Simulation summary

Q: What does evGW0 give for TlInS₂ (space group I4̄2d, #122)?
A: The calculated E_g is 3.29 eV.
Measurements on TlInS2 (C2/c) find a band gap of 2.2 eV (indirect).

Q: What does HSE give for LaSbS₃ (space group Pna2₁, #33)?
A: The calculated E_g is 1.87 eV.